formula  case  theory  remark  Ga 1s binding energy shift in the initial-state approximation, relative to the Ga mean in the pristine film [eV]
amorphous GaZnO_x (Ga/Zn = 5/1)  Ga atom (neighbours O at 1.88, 1.91, 1.95, 1.96 and 1.98 Å; nearest metal Ga at 2.71 Å), defect-free quenched configuration #3  DFT (r2SCAN)  not checked against measurements; a learned potential made the glass  -0.15